Computed values

| formula | symmetry | case | method | remark | result |
|---|---|---|---|---|---|
| tetragonal W$_{2}$N | I4$_{1}$/amd, #141 | unsupported 0.79-nm-thick nanosheet with (001) faces, made, 12 atomic layers, both faces W-terminated and cut 0.14 Å above the next N layer | r2SCAN | - | relaxed interlayer spacing d_1,2 (layers numbered from the top, negative as they have exchanged places) -0.284 angstrom; relaxed interlayer spacing d_2,3 (layers numbered from the top) 0.382 angstrom; relaxed interlayer spacing d_3,4 (layers numbered from the top) 1.592 angstrom |
| cubic Co | Fm-3m, #225 | unsupported 1.84-nm-thick nanosheet with (110) faces, made, 15 atomic layers | PBEsol | - | relaxed interlayer spacing d_1,2 (layers numbered from the top) 1.063 angstrom; relaxed interlayer spacing d_2,3 (layers numbered from the top) 1.270 angstrom; relaxed interlayer spacing d_3,4 (layers numbered from the top) 1.219 angstrom |
| hexagonal NbSi$_{2}$ | P6$_{2}$22, #180 | unsupported 1.2-nm-thick nanosheet with (10-10) faces, made, 17 atomic layers, both faces Si-terminated and cut 0.66 Å above the next Si layer | r2SCAN | - | relaxed interlayer spacing d_1,2 (layers numbered from the top) 0.517 angstrom; relaxed interlayer spacing d_2,3 (layers numbered from the top) 0.599 angstrom; relaxed interlayer spacing d_3,4 (layers numbered from the top) 0.713 angstrom |
| tetragonal CuAl$_{2}$ | I4/mcm, #140 | unsupported 0.8-nm-thick nanosheet with (100) faces, made, 8 atomic layers, both faces Al-terminated and cut 1.09 Å above the next Al layer, with 3.5 O atoms/nm² adsorbed in an ordered layer on the top face | r2SCAN | partly reconstructed from the ideal cut | relaxed interlayer spacing d_1,2 (layers numbered from the top) 0.305 angstrom; relaxed interlayer spacing d_2,3 (layers numbered from the top) 1.685 angstrom; relaxed interlayer spacing d_3,4 (layers numbered from the top) 0.653 angstrom |